Computed values

With r²SCAN ΔSCF, we obtain for a Ga atom (with a share of the trapped electrons; neighbours O at 1.86, 1.90 and 1.97 Å; nearest metal In at 2.72 Å; 3.58 Å from the defect) at interstitial H (charge -1; as a hydroxyl; nearest metals Ga at 2.6 Å, Ga at 2.6 Å, Zn at 3.1 Å, Zn at 3.1 Å and Zn at 3.2 Å) in a-InGaZnO4 obtained at a quenching rate of 3 K ps⁻¹ (remark: not checked against measurements; a learned potential made the glass; metals trap two of the electrons, and in HSE06 such forms are almost never as stable as charge +1; includes a lasting rearrangement of the glass; without the cell's charged background, about 0.2 eV higher per unit of positive charge) a core-level Ga 2p binding-energy shift (relative to its element's mean in the defect-free film) of -0.21 eV.
With r²SCAN ΔSCF, we obtain for a Ga atom (neighbours O at 1.84, 1.92, 1.95, 2.02 and 2.17 Å; nearest metal Zn at 3.08 Å; 2.49 Å from the defect) at interstitial H (charge +1; as a hydroxyl; nearest metals Ga at 2.5 Å, Zn at 2.6 Å, In at 2.8 Å, In at 2.8 Å and In at 3.0 Å) in amorphous multicomponent oxide with In, Ga and Zn cations in a mole ratio of 2:2:1 (remark: not checked against measurements; a learned potential made the glass; without the cell's charged background, about 0.2 eV higher per unit of positive charge) a core-level Ga 2p binding-energy shift (relative to its element's mean in the defect-free film) of 0.42 eV.